{"formula": "amorphous InGaZnO4 (cooled at 270 K/ps)", "case": "In atom (neighbours O at 2.12, 2.21, 2.22, 2.23, 2.24 and 2.28 Å; nearest metal Ga at 2.92 Å; 3.62 Å from the defect) at interstitial H (charge 0; as H on metal; nearest metals Zn at 1.7 Å, In at 2.1 Å, Ga at 2.7 Å, Zn at 2.8 Å and Ga at 3.0 Å)", "xc": "r2SCAN", "remark": "a learned potential made the glass; the structure isn't a minimum in HSE06; this form is never the stable one in HSE06", "Ns↑ − Ns↓ in the atom's PAW sphere [electrons]": -0.001, "p component of the local spin magnetization in the PAW sphere [electrons]": -0.001, "d contribution to the atomic spin moment inside the PAW sphere [electrons]": 0.001}